Computed values

Compound & Symmetry & Functional & Reflectance at 450 nm [%] & Reflectance at 550 nm [%] & Reflectance at 633 nm [%] & Reflectance at 650 nm [%] \\
\hline
Y$_{3}$NiPt$_{2}$Pb$_{3}$ & P$\bar{6}$2m & r2SCAN & 50 & 51 & 52 & 53 \\
AgGa$_{2}$ & P$\bar{3}$m1 & r2SCAN & 81 & 77 & 77 & 77 \\
Ca3Pd2Sn4 & C2/m & r2SCAN & 50 & 46 & 47 & 48 \\
Sc$_{2}$VRu$_{3}$ & Cmmm & r2SCAN & 59 & 61 & 62 & 62 \\
Ca3Rh2Ga4 & C2/m & r2SCAN & 50 & 52 & 53 & 53 \\
La$_{3}$Rh$_{4}$Ga$_{4}$ & C2/m & r2SCAN & 54 & 57 & 56 & 56 \\
RhPt$_{5}$B$_{3}$ & C2/m & r2SCAN & 40 & 47 & 51 & 52 \\
BaZnIn$_{2}$Ge & Imm2 & r2SCAN & 59 & 60 & 55 & 55 \\
Sc$_{2}$Ga$_{3}$Sn$_{3}$ & Pmmm & r2SCAN & 64 & 69 & 73 & 72 \\
Ti$_{3}$NiAl$_{2}$O & Fd$\bar{3}$m & r2SCAN & 44 & 48 & 53 & 54 \\
Mn2Fe2IrPtAl2 & P-4m2 & r2SCAN & 51 & 55 & 54 & 53 \\
Hf$_{2}$AsSe$_{2}$ & R$\bar{3}$m & r2SCAN+rVV10 & 31 & 21 & 36 & 41 \\
PbGaTeO$_{6}$ & P$\bar{3}$1c & r2SCAN & 19 & 15 & 16 & 16 \\
Mn$_{3}$NiAl$_{4}$ & P4/mmm & r2SCAN & 46 & 49 & 53 & 54 \\
Zr6RuIr5 & P2/m & r2SCAN & 46 & 54 & 58 & 58 \\
titanium silicon carbide (Ti$_{3}$SiC$_{2}$) & P6$_{3}$/mmc & r2SCAN & 49 & 51 & 52 & 53 \\